Crystal, Space group, Functional, Density [g/cm³], Energy above competing phases [meV/atom], Cohesive energy [eV/atom], States at Fermi level [per eV per atom]
V5Ge3, I4/mcm, r2SCAN, 7.09, -35, 4.80, 0.34